Simulation summary

Compound  System  Theory  Remark  Result
the reaction 5 Mo(N(CH3)2)4(g) + 3 SiH4(g) → Mo5Si3(s) + 16 HN(CH3)2(g) + 4 CH3NCH2(g)  -  rev-vdW-DF2  this method missed its lab check, putting depositions too far uphill  electronic energy of reaction -6.97 eV; thermodynamic driving force as ΔG of reaction at 200 °C, each gas at 1 bar -15.14 eV; thermodynamic driving force as ΔG of reaction at 300 °C, each gas at 1 bar -16.97 eV; thermodynamic driving force as ΔG of reaction at 400 °C, each gas at 1 bar -18.77 eV
ZrF4(100) in the β phase  ligand transfer F* + TiCl4 → Cl* + TiFCl3, which hands Cl to a top Zr atom (originally bonded to 6 F), A = 1.54 nm² per surface cell  r2SCAN+rVV10  the saddle may be that of another motion  q_Bader(Zr, reacting atom) at the TS 2.81 e; q_Bader(F, reacting atom) at the TS -0.73 e; q_Bader(Ti, reacting atom) at the TS 2.12 e; q_Bader(Cl, reacting atom) at the TS -0.57 e